Calculated properties

C40 tantalum disilicide | r²SCAN | spin polarization of the current (negative for minority spin) 0.00 % | smallest principal plasma frequency 3.34 eV | ħω_p (largest principal component) 4.20 eV | ρλ product 19.7 10⁻¹⁶ Ω m² | best-axis resistivity scaling figure of merit ρ_0 × λ 19.5 10⁻¹⁶ Ω m² | worst-axis ρλ product 20.3 10⁻¹⁶ Ω m²